Calculated properties

YbCuBi [P63mc]
functional: r²SCAN+D4
remark: doubtful
density of states N(E) averaged over approximately E$_F$ ± 0.2 eV: 0.849 states/eV per atom

(110)-oriented Al$_2$CuPt$_3$ surface [No. 123], slab thickness = 6.0 Å
functional: r²SCAN+SOC
remark: doubtful
density of states N(E) averaged over approximately E$_F$ ± 0.2 eV: 0.470 states/eV per atom

AgCo$_2$Ru [No. 156]
functional: mBEEF
density of states N(E) averaged over approximately E$_F$ ± 0.2 eV: 0.841 states/eV per atom
⟨v$_F$⟩: 3.220 10⁵ m/s
spin polarisation in the vicinity of the Fermi level: -40.60 %
maximum atom-resolved spin moment: 1.931 μ_B

(010)-oriented Ga$_4$ScZr surface [No. 44], slab thickness = 9.8 Å
functional: r²SCAN+SOC
density of states N(E) averaged over approximately E$_F$ ± 0.2 eV: 0.410 states/eV per atom

C$_5$Ti$_6$, (110)-oriented film, roughly 9 Å in thickness, outermost Ti sites occupied by Hf
functional: HSE06
density of states N(E) averaged over approximately E$_F$ ± 0.2 eV: 0.333 states/eV per atom

(100)-oriented Mn$_2$Si$_2$Y surface [No. 139], slab thickness = 7.7 Å
functional: TM
density of states N(E) averaged over approximately E$_F$ ± 0.2 eV: 0.573 states/eV per atom
spin polarisation in the vicinity of the Fermi level: -3.30 %
maximum atom-resolved spin moment: 2.889 μ_B

Hf3Au5 [P4/mmm]
functional: LDA
density of states N(E) averaged over approximately E$_F$ ± 0.2 eV: 0.551 states/eV per atom

(11$\bar{2}$0)-oriented La$_2$Zn$_2$Zr$_3$ surface [No. 160], slab thickness = 12.7 Å
functional: HSE06
density of states N(E) averaged over approximately E$_F$ ± 0.2 eV: 0.682 states/eV per atom

(10$\bar{1}$0)-oriented Ag$_3$In$_6$Sr$_2$ surface [No. 189], slab thickness = 21.9 Å
functional: SOGGA
remark: doubtful
density of states N(E) averaged over approximately E$_F$ ± 0.2 eV: 0.398 states/eV per atom

Ag6Al [R-3], (0001) surface, 11.6 Å film
functional: r²SCAN+SOC
density of states N(E) averaged over approximately E$_F$ ± 0.2 eV: 0.334 states/eV per atom

(110)-oriented NiTi$_4$Zn surface [No. 123], slab thickness = 6.3 Å
functional: LDA
density of states N(E) averaged over approximately E$_F$ ± 0.2 eV: 1.324 states/eV per atom
spin polarisation in the vicinity of the Fermi level: 12.15 %
maximum atom-resolved spin moment: 0.872 μ_B

(010)-oriented Ca$_2$GaPt$_2$Sn$_3$ surface [No. 8], slab thickness = 10.9 Å
functional: optPBE-vdW
density of states N(E) averaged over approximately E$_F$ ± 0.2 eV: 0.378 states/eV per atom

(100)-oriented N$_2$Zr$_3$ surface [No. 71], slab thickness = 9.8 Å
functional: TM
density of states N(E) averaged over approximately E$_F$ ± 0.2 eV: 0.674 states/eV per atom

Hf4FeSi [P4/mcc], (101) surface, 8.2 Å film
functional: GAM
density of states N(E) averaged over approximately E$_F$ ± 0.2 eV: 1.064 states/eV per atom

(001)-oriented MnNb$_2$Ta$_2$ surface [No. 139], slab thickness = 8.1 Å
functional: GGA-PBEsol
density of states N(E) averaged over approximately E$_F$ ± 0.2 eV: 1.389 states/eV per atom

(110)-oriented CrTa$_3$ surface [No. 123], slab thickness = 6.7 Å
functional: MS0
density of states N(E) averaged over approximately E$_F$ ± 0.2 eV: 1.288 states/eV per atom